Calculated properties

rVV10 gives PbAs2Se2Te2 [R-3m] an incompressibility of 40 GPa.

PBE+D3(BJ) gives monoclinic PtVS₄ [P2/m, #10] a unit-cell parameter a of 5.121 angstrom, a b of 3.404 angstrom, a lattice parameter c of 5.976 angstrom, a D_calc of 5.967 g cm⁻³, a ⟨d_NN⟩ of 2.372 angstrom and a β angle of the conventional unit cell of 90.10 deg.